Simulation summary

tetragonal LaAgSb2 (lanthanum silver antimonide) (P4/nmm, No. 129), at 8 GPa
functional: rev-vdW-DF2
volume per atom: 25 Å³ per atom